A neutral missing Al atom (v(Al)) in Ti3AlC (Cmcm, No. 63) (30-atom supercell) was studied in PBEsol, where its mean density of states in a window of roughly ±0.4 eV centred on E_F equals 0.766 states/eV per atom. Within r²SCAN, Cr substituting for Si in A15 Mo3Si (Pm-3n) (1 in 8) is found to have a mean density of states in a window of roughly ±0.4 eV centred on E_F of 0.508 states/eV per atom, a spin polarization around the Fermi energy of 6.24 %, a cell spin magnetic moment of 3.187 μB and a max. atomic spin moment m_s of 2.731 μB. Within r²SCAN, Bi substituting for Sb (4-fold site) in Sr2MnRh4Sb3 (P-4m2) (6.67% Bi) (remark: not the ground state) is found to have a mean density of states in a window of roughly ±0.4 eV centred on E_F of 0.599 states/eV per atom, a spin polarization around the Fermi energy of -3.20 %, a cell spin magnetic moment of 22.58 μB and a max. atomic spin moment m_s of 4.222 μB. A neutral He interstitial in YbB2 (P6/mmm) (54-atom cell) was studied in HSE06, where its mean density of states in a window of roughly ±0.4 eV centred on E_F equals 0.220 states/eV per atom. Within r²SCAN, ZrFe2Al (Immm, No. 71) (remark: doubtful: the cells may be in different spin or electronic states, so their differences needn't come from the stated change) is found to have a mean density of states in a window of roughly ±0.4 eV centred on E_F of 0.978 states/eV per atom, a spin polarization around the Fermi energy of -48.78 % and a max. atomic spin moment m_s of 2.736 μB. Within PBEsol, CaLaPd5As2 (P4/mmm) is found to have a mean density of states in a window of roughly ±0.4 eV centred on E_F of 0.326 states/eV per atom. Within HSE06, a Cd substitutional on Nb (Cd(Nb)) in D022 NbPd3 (I4/mmm, No. 139) (1 of 9 replaced) is found to have a mean density of states in a window of roughly ±0.4 eV centred on E_F of 0.347 states/eV per atom. Within N12, Ta2MnAu9 (P4/mmm) is found to have a mean density of states in a window of roughly ±0.4 eV centred on E_F of 1.216 states/eV per atom, a spin polarization around the Fermi energy of -18.99 % and a max. atomic spin moment m_s of 3.975 μB. Within BEEF-vdW, ordered Hf0.5Ti1.5GaSi2 (Cm, No. 8) is found to have a mean density of states in a window of roughly ±0.4 eV centred on E_F of 0.532 states/eV per atom and an alloy formation enthalpy from the Immm parent compounds Hf2GaSi2 and Ti2GaSi2 of 10.82 meV/atom. Within PBEsol, Ba2Pt3Cu (R-3m) is found to have a mean density of states in a window of roughly ±0.4 eV centred on E_F of 0.427 states/eV per atom, a polycrystalline shear modulus in the Voigt-Reuss-Hill approximation of 38.91 GPa, a Young's modulus (Voigt–Reuss–Hill average) of 104.1 GPa, an elastic stiffness constant C11 of 174.5 GPa, an elastic stiffness constant C12 of 80.40 GPa and an elastic stiffness constant C13 of 71.78 GPa. A neutral missing Co atom (v(Co)) in MoIr2Co (Cmcm, No. 63) (32-atom supercell) was studied in r2SCAN+rVV10 (remark: doubtful: a missing or small moment may come from starting with too little spin, or none), where its mean density of states in a window of roughly ±0.4 eV centred on E_F equals 0.778 states/eV per atom. Within PBEsol, SrRuP (P4/nmm, No. 129) is found to have a mean density of states in a window of roughly ±0.4 eV centred on E_F of 0.549 states/eV per atom.